Compound & Case & Method & Remark & Result \\
\hline
α-cristobalite SiO₂(101) with a single-silanol surface concentration of 4.9 × 10¹⁴ cm⁻² & reaction O-TaCl3(OH)* + H2O → O-TaCl2(OH)2* + HCl (co-reactant's ligand exchange; following O-H* + TaCl5 → O-TaCl4* + HCl and then O-TaCl4* + H2O → O-TaCl3(OH)* + HCl; the grafted Ta is bonded to one O and one OH of the surface), simulation box cross-sectional area: 1.63 nm2 & r2SCAN+rVV10 & - & outward dipole moment change Δμ per cell after the reaction step, relative to the surface before it, excluding any gas-phase product 0.08 e Å \\
NH₂/NH-terminated β-Si₃N₄(0001) (6.0 NH₂/nm², 6.0 NH/nm²) & etch step (*N)2SiF2 + CHF3(g) → (*N)SiF3 + *N(CHF2) (CHF3 breaking the Si-N back bond; once the site has reacted with 1 HF; the site also has a dative bond to *NH2), simulation box with 1.50 nm² in-plane area & r2SCAN+rVV10 & - & μ⊥(products adsorbed) − μ⊥(initial surface) per cell, positive toward the vacuum -0.23 e Å \\
Ge(111) with a monolayer of H (one on each outermost Ge atom) & etch step (*Ge)2GeF2 + HF(g) + HF(g) → (*Ge)GeF3 + *GeH + HF(g) (HF breaking the Ge-Ge back bond, with a second HF as the proton's relay; once the site has reacted with 1 HF), simulation box with 1.25 nm² in-plane area & r2SCAN+rVV10 & - & transition-state shift in the cell's outward dipole moment, referenced to the surface before the step -0.12 e Å; outward surface dipole change per cell from before to after the step, with any gas-phase product removed -0.16 e Å \\
clean Al-adatom-reconstructed AlN(0001)-2×2 & reaction NH2N(CH3)2(g) → NH2* + N(CH3)2* (dissociative adsorption; NH2 goes to the Al rest atom and N(CH3)2 to the Al adatom) at an adatom and the nearest rest atom (bare Al and bare Al), simulation box cross-sectional area: 1.00 nm2 & r2SCAN+rVV10 & - & Δμz per cell at the TS relative to the surface before reaction (z along the outward normal) 0.55 e Å; change in the supercell's outward dipole moment upon forming the adsorbed products from the surface before the step -0.15 e Å \\
(111)-oriented Si with 100% of its top-layer atoms carrying one OH apiece & etch step (*Si)3Si(OH) + HF(g) + HF(g) → (*Si)3SiF + HF(g) + H2O(g) (HF replacing OH, with a second HF as the proton's relay), simulation box with 1.15 nm² in-plane area & r2SCAN+rVV10 & - & transition-state shift in the cell's outward dipole moment, referenced to the surface before the step -0.19 e Å; Hirshfeld partial charge on the reacting silicon in the transition state 0.18 e; Hirshfeld partial charge on the reacting oxygen in the transition state -0.15 e; outward surface dipole change per cell from before to after the step, with any gas-phase product removed -0.13 e Å \\
bare GaN(10-10) & etch step *NH + HCl(g) → Cl (on 1 Ga) + *NH-H (HCl splitting its H-Cl bond; once the site has reacted with 1 HCl), 0.99 nm² cell & r2SCAN+rVV10 & - & outward surface dipole change per cell from before to after the step, with any gas-phase product removed -0.18 e Å \\
hydroxylated m-HfO₂(001) with 7.6 bridging OH per nm² & reaction O-H* + (O)2SiCl2* → (O)3SiCl* + HCl (later ligand exchange; following O-H* + SiCl4 → O-SiCl3* + HCl and then O-H* + O-SiCl3* → (O)2SiCl2* + HCl; the grafted Si is bonded to three O of the surface), simulation box cross-sectional area: 1.06 nm2 & r2SCAN+rVV10 & the saddle covers only part of the step; the saddle may be that of another motion & Δμz per cell at the TS relative to the surface before reaction (z along the outward normal) -0.40 e Å \\
hydrogen-passivated Si₀.₅Ge₀.₅(100)-2×1 surface with a single H bonded to every dimer atom & etch step (*Ge)(*Si)GeF2 + HF(g) → (*Si)GeF3 + *GeH (HF breaking the Ge-Ge back bond; once the site has reacted with 1 HF), reacting Ge with initial Ge–F 1.75, 1.77 Å, Ge–Si 2.39 Å and Ge–Ge 2.43 Å, 2.43 Å bond cleaved, 1.22 nm² supercell & r2SCAN+rVV10 & one random arrangement of the alloy & transition-state shift in the cell's outward dipole moment, referenced to the surface before the step -0.12 e Å; Hirshfeld partial charge on the reacting fluorine in the transition state -0.14 e; Hirshfeld partial charge on the reacting hydrogen in the transition state 0.03 e; μ⊥(products adsorbed) − μ⊥(initial surface) per cell, positive toward the vacuum -0.12 e Å \\